Computed values

HSE run on ordered KI0.5Br1.5 [C2/m, #12] (remark: doubtful: it includes the strain energy of another functional's geometry) finished: alloy formation enthalpy from the C2/m parent compounds KBr2 and KI2 = -79.14 meV/atom
HSE run on K2I3Br [C2/m] (remark: doubtful: it includes the strain energy of another functional's geometry) finished: alloy formation enthalpy from the C2/m parent compounds KBr2 and KI2 = 60.89 meV/atom